Calculated properties

We ran DFT-r2SCAN on a chemically disordered alloy of (Ba$_x$Ca$_{1-x}$)$_2$CuO$_3$ (x = 0.75) in Immm, No. 71 and found that its average Ba–O bond length is 2.73 Å and its average Ca–O bond length is 2.57 Å.
We ran DFT-HSE06 on BiAs$_3$S$_6$ (10$\bar{2}$) in P2$_1$/m, No. 11 (Bi-terminated, with S beneath, from the bulk band edges) and found that its VBM depth below vacuum is 5.58 eV.
When a missing Se atom in CuHgSeBr in Pmma, No. 51 (in equilibrium with the phases into which the crystal would decompose) is calculated with r2SCAN+rVV10 with HSE06 band edges (remark: further charges may be stable), the formation energy (E$_F$ = E$_g$/2) is 0.96 eV.
When a native Zr interstitial in ordered ZrSe$_{0.5}$S$_{1.5}$ in C2/m, No. 12 (in the growth that favours it most) is calculated with r2SCAN+rVV10 with HSE06 band edges (remark: further charges may be stable), the energy of formation for net charge +4 with the electron chemical potential at the VBM is -4.09 eV, the energy of formation for net charge +3 with the electron chemical potential at the VBM is -3.02 eV, the energy of formation for net charge +2 with the electron chemical potential at the VBM is -1.92 eV, the energy of formation for net charge +1 with the electron chemical potential at the VBM is -0.63 eV and the energy of formation for net charge 0 with the electron chemical potential at the VBM is 0.70 eV.
We ran r2SCAN+rVV10 on Ba$_2$SrPt in Cmcm, No. 63 and found that its formation energy per atom is -0.48 eV per atom.
When CuRu$_2$O$_6$ (100) in P4$_2$/mnm, No. 136 (terminated by 3 O, with CuRu$_2$ beneath) is calculated with DFT-r2SCAN, the azimuthally averaged tensile surface stress is 1.0 N/m.
We ran DFT-r2SCAN on X1-Lu$_2$SiO$_5$ (100) (O-terminated, with LuO beneath) and found that its surface energy is 0.78 J m⁻².
We ran DFT-r2SCAN on K$_2$Sn$_2$O$_3$ (100) in I2$_1$3, No. 199 (terminated by half a plane of K$_4$O$_2$, with O beneath) (remark: The ionisation energy lies outside the usual range, so it may be wrong) and found that its outward relaxation of surface K atoms relative to the slab center is 0.09 Å and its outward relaxation of surface O atoms relative to the slab center is -0.58 Å.
We ran DFT-HSE06 on a Fe-for-Hf substitution in ordered BaHf$_{0.5}$Ti$_{0.5}$O$_3$ in P4mm, No. 99 and found that its (-2/-1) level relative to the valence band maximum is 2.73 eV and its (-2/-1) level's depth below the conduction band minimum is 1.32 eV.
When BiSiSe$_3$ (0001) in R$\bar{3}$, No. 148 (terminated by 3 Se, with Si beneath) is calculated with r2SCAN+rVV10, the outward relaxation of surface Se atoms relative to the slab center is 0.01 Å.
When a F-for-O substitution in RbLaW$_2$O$_8$ in C2/m, No. 12 (site 4i at 0.08 0 0.91, in the growth that favours it most) is calculated with r2SCAN with HSE06 band edges, the formation energy (E$_F$ = E$_g$/2) is -0.18 eV.
When the (011) surface of La4Cu3MoO12 in P21/m (ending in O over 2 O and La2MoO) is calculated with DFT-r2SCAN, the surface energy is 0.94 J m⁻².
We ran DFT-r2SCAN on Ca$_3$Ge$_2$As$_4$ (100) in P2$_1$/c, No. 14 (terminated by Ca (out of CaGe), with half a plane of As, As, Ge (out of CaGe) and 2 Ca beneath) and found that its calculated surface electronic gap is 0.92 eV.
We ran r2SCAN+rVV10 with HSE06 band edges on a missing C atom in C$_{10}$H$_8$CdN$_6$S$_2$ in Cmce, No. 64 (site 16g at 0.17 0.17 0.15, in equilibrium with the phases into which the crystal would decompose) (remark: further charges may be stable; Its formation energy is below zero at every Fermi level, so either the crystal takes up this defect in bulk, or a competing phase that would limit it isn't listed) and found that its formation energy (E$_F$ = E$_g$/2) is -0.33 eV.
We ran r2SCAN+rVV10 on V$_2$O$_5$ (100) in Pnma, No. 62 (O-terminated, with VO$_2$ beneath, from the bulk band edges) and found that its CBM depth below vacuum is 5.97 eV. Experiment gives V2O5 (Pmmn) an electron affinity of 6.46 eV.
When YbAu$_4$ in I4/m, No. 87 is calculated with DFT-r2SCAN, the magnetization M is 0.00 μB/atom.